Simulation summary

[DFT (r2SCAN)] tetragonal Sc5Ni4In (P4/mmm, No. 123): ⟨V_Bader⟩(Sc) = 11.3 Å³, ⟨V_Bader⟩(Ni) = 20.8 Å³, ⟨V_Bader⟩(In) = 29.7 Å³
[r2SCAN+rVV10] Ca2PtSb2 (C2/m): ⟨V_Bader⟩(Ca) = 14.6 Å³, ⟨V_Bader⟩(Pt) = 28.8 Å³, ⟨V_Bader⟩(Sb) = 34.1 Å³
[DFT (r2SCAN)] cubic Y12Ni6Ag (Im-3, No. 204): ⟨V_Bader⟩(Y) = 20.4 Å³, ⟨V_Bader⟩(Ni) = 25.9 Å³, ⟨V_Bader⟩(Ag) = 42.5 Å³
[DFT (r2SCAN)] hexagonal Y5MgAl3 (P63/mcm, No. 193): ⟨V_Bader⟩(Y) = 19.4 Å³, ⟨V_Bader⟩(Mg) = 17.7 Å³, ⟨V_Bader⟩(Al) = 39.0 Å³